tetragonal ordered Hf0.2Zr0.2Ti0.6N (I4mm) by r2SCAN meta-GGA → lattice constant a 3.104 Å, lattice constant c 21.93 Å
4H-SiC, Zn dopant on a Si site (Zn_Si) (site 2 of 2), 1/16 substitution by r2SCAN meta-GGA → lattice constant a 3.084 Å, lattice constant c 10.16 Å, mean distance from the doped site to its 4 nearest neighbours 2.039 Å, change in volume per atom 1.304 %
tetragonal AgCoZr4 (P4/mmm) by DFT (PBEsol) → lattice constant a 3.195 Å, lattice constant c 11.22 Å, density 7.709 g/cm³, mean distance to the nearest neighbour 2.866 Å, shortest distance between two atoms 2.741 Å
orthorhombic SnTeS4 (Pmn2_1), In dopant on a Te site (In_Te), 1/4 substitution by r2SCAN+D3(BJ) → lattice constant a 3.702 Å, lattice constant b 6.429 Å, lattice constant c 11.86 Å, mean distance from the doped site to its 6 nearest neighbours 2.624 Å, change in volume per atom -1.619 %
gamma-InSe (R3m), Hf substituting for In (site 2 of 2), 1 in 14 by r2SCAN+D3(BJ) → lattice constant a 4.059 Å, lattice constant c 24.55 Å, mean distance from the doped site to its 4 nearest neighbours 2.619 Å, change in volume per atom -1.235 %
tetragonal BiSn5Sb4 (I4/mmm) by r2SCAN meta-GGA → lattice constant a 4.366 Å, lattice constant c 30.82 Å, density 7.290 g/cm³, mean distance to the nearest neighbour 3.053 Å, shortest distance between two atoms 3.029 Å
tetragonal TiSrO3, Co dopant on a Ti site (Co_Ti), 1/8 substitution by r2SCAN meta-GGA → lattice constant a 5.512 Å, lattice constant c 7.815 Å, mean distance from the doped site to its 6 nearest neighbours 1.951 Å, change in volume per atom -0.354 %
tetragonal SnCrO4 (I-4m2) by DFT (PBEsol) → lattice constant a 3.783 Å, lattice constant c 10.15 Å
enargite-type Cu3PSe4, Mn dopant on a Cu site (Mn_Cu) (site 2 of 2), 1/12 substitution by r2SCAN meta-GGA → lattice constant a 7.688 Å, lattice constant b 6.691 Å, lattice constant c 6.466 Å, mean distance from the doped site to its 4 nearest neighbours 2.484 Å, change in volume per atom 1.912 %
trigonal Fr3HBr2 (P-3m1) by HSE06 hybrid DFT → lattice constant a 5.083 Å, lattice constant c 12.60 Å, density 4.889 g/cm³, mean distance to the nearest neighbour 3.567 Å, mean distance from Br to its 6 nearest neighbours 3.706 Å
tetragonal InY4Se3 (I4/mmm) by r2SCAN meta-GGA → lattice constant a 5.891 Å, lattice constant c 11.79 Å, density 5.742 g/cm³, mean distance to the nearest neighbour 2.935 Å, shortest distance between two atoms 2.917 Å
rhombohedral Al2W3Ta3 (R32) by r2SCAN meta-GGA → lattice constant a 7.191 Å, lattice constant c 8.759 Å, density 14.58 g/cm³, mean distance to the nearest neighbour 2.609 Å, mean distance from Ta to its 14 nearest neighbours 2.952 Å